* Ru (0001), bare, reaction Hf(NMe2)4 → C8H23HfN4* + H* (by C-H scission; Hf(NMe2)4 = tetrakis(dimethylamido)hafnium) at a full inhibitor layer of (diethylamino)trimethylsilane (bound by SiMe3(NEt2) → SiC7H18N* + ½ H2; 1.9 per nm²), less one molecule per cell,, 1.57 nm² slab cell, gas phase at 10 Pa: transition-state theory on optB88-vdW//r²SCAN+rVV10 (remark: not checked against measurements; an unconfirmed saddle; with estimated vibrations) log10 of the net rate per site in s⁻¹ at 150 °C, for this reaction in the absence of competing ones 4.1, log10 of the net rate per site in s⁻¹ at 250 °C, for this reaction in the absence of competing ones 4.1, log10 of the net rate per site in s⁻¹ at 350 °C, for this reaction in the absence of competing ones 4.0